Crystal & System & Theory & Average transverse effective charge Z*$_{T}$ of Al [e] & Average transverse effective charge Z*$_{T}$ of Hf [e] & Average transverse effective charge Z*$_{T}$ of O [e] & Average transverse effective charge Z*$_{T}$ of H [e] \\
\hline
HfO$_{2}$ (polar orthorhombic, No. 29) doped with Al on 6.25% of cation sites and H on 3.12% of anion sites & fully relaxed, single Hf$_{30}$Al$_{2}$O$_{62}$H$_{2}$ SQS & r²SCAN+rVV10 & 3.41 & 5.15 & -2.57 & -0.87 \\